Calculated properties

Formula, Space group, System, Theory, Remark, Result
In2MgS3, "P-3m1, trigonal", on the lattice of MgY2S3, HSE06, -, mean density of states in a window of roughly ±0.2 eV centred on E_F 0.297 states/eV per atom
Rh4Ni2In2BC, I4/mmm, -, rMGGAC, -, mean density of states in a window of roughly ±0.2 eV centred on E_F 0.469 states/eV per atom
Al2Au3PdZr2, "P3m1, trigonal", -, GGA-PBEsol, -, mean density of states in a window of roughly ±0.2 eV centred on E_F 0.516 states/eV per atom
AuIrRh2Mg4, "R-3m, rhombohedral", -, mBEEF, -, mean density of states in a window of roughly ±0.2 eV centred on E_F 0.363 states/eV per atom
Cu2HgGeSe2Te2, C2, -, GGA-PBEsol, -, mean density of states in a window of roughly ±0.2 eV centred on E_F 0.066 states/eV per atom
Co2Al3, I4/mmm, -, BLYP, -, mean density of states in a window of roughly ±0.2 eV centred on E_F 0.432 states/eV per atom; spin polarisation in the vicinity of the Fermi level 4.50 %; largest single-site spin moment (m_max) 0.536 μB
Pd3Si4, "R-3m, rhombohedral", +2.4% biaxial strain in the (0001) plane, HLE17, -, mean density of states in a window of roughly ±0.2 eV centred on E_F 0.358 states/eV per atom
InHgPdPt, "Pmmm, orthorhombic", at 12 GPa, WC, -, mean density of states in a window of roughly ±0.2 eV centred on E_F 0.414 states/eV per atom; mean Fermi speed 6.942 10⁵ m/s
RuIr, "P-3m1, trigonal", -, r2SCAN+SOC, -, mean density of states in a window of roughly ±0.2 eV centred on E_F 0.949 states/eV per atom
Sc3C2, "R-3m, rhombohedral", -, r²SCAN, -, mean density of states in a window of roughly ±0.2 eV centred on E_F 0.259 states/eV per atom
AlLu4Mg3, "P4/mmm, tetragonal", -1.2% biaxial strain in the (001) plane, r²SCAN, -, "mean density of states in a window of roughly ±0.2 eV centred on E_F 0.733 states/eV per atom; strain-induced change in total energy 1.420 meV atom⁻¹; average in-plane normal stress (+ tensile, − compressive) -0.639 GPa"
TiSe, "Pnma, orthorhombic", -, GAM, -, mean density of states in a window of roughly ±0.2 eV centred on E_F 0.525 states/eV per atom
ScSrBa2O6, "Fm-3m, cubic", at 6 GPa, r²SCAN, -, mean density of states in a window of roughly ±0.2 eV centred on E_F 1.408 states/eV per atom
AlGaPt2Zr2, "P-6m2, hexagonal", -, LDA, -, mean density of states in a window of roughly ±0.2 eV centred on E_F 0.603 states/eV per atom
Cu3Sr2O5, "Cmmm, orthorhombic", -, r²SCAN, -, mean density of states in a window of roughly ±0.2 eV centred on E_F 0.312 states/eV per atom
Sc3N, "R-3c, rhombohedral", -1.5% biaxial strain in the (10-10) plane, vdW-DF3-opt2, -, mean density of states in a window of roughly ±0.2 eV centred on E_F 1.292 states/eV per atom
La2ZnSb4, P-4m2, on the lattice of Y2ZnSb4, r²SCAN, -, mean density of states in a window of roughly ±0.2 eV centred on E_F 0.305 states/eV per atom
AgCu2I4, P-42m, -, vdW-DF3-opt2, -, mean density of states in a window of roughly ±0.2 eV centred on E_F 0.768 states/eV per atom
Co5NbTi4, "P4/mmm, tetragonal", at 8 GPa, GGA-PBEsol, doubtful, mean density of states in a window of roughly ±0.2 eV centred on E_F 1.000 states/eV per atom; largest single-site spin moment (m_max) 0.648 μB
Pd8TeS, "P-4, tetragonal", +4.5% shear strain between [110] and [001], HSE06, -, mean density of states in a window of roughly ±0.2 eV centred on E_F 0.341 states/eV per atom; strain-induced change in total energy 3.904 meV atom⁻¹; tangential stress 1.682 GPa
InFe2Si, "P4/mmm, tetragonal", -, MS-B86bl, -, mean density of states in a window of roughly ±0.2 eV centred on E_F 0.863 states/eV per atom; mean Fermi speed 2.516 10⁵ m/s; spin polarisation in the vicinity of the Fermi level -57.04 %; largest single-site spin moment (m_max) 0.453 μB
Ni3Sb, "P63/mmc, hexagonal", at 15 GPa, MS1, -, mean density of states in a window of roughly ±0.2 eV centred on E_F 0.657 states/eV per atom
Pt5YAs, "P4/mmm, tetragonal", -, HSE06, -, mean density of states in a window of roughly ±0.2 eV centred on E_F 0.174 states/eV per atom
Cu2YMg, "P63/mmc, hexagonal", -, GGA-PBEsol, -, mean density of states in a window of roughly ±0.2 eV centred on E_F 0.744 states/eV per atom